DFT results

Crystal	Space group	Functional	Remark	Energy of mixing from W3Ge2Si4 and W3Zr2Si4 in the C2/m structure [meV/atom]
W3ZrGeSi4	Cm	PBE	doubtful: it includes the strain energy of another functional's geometry	10.80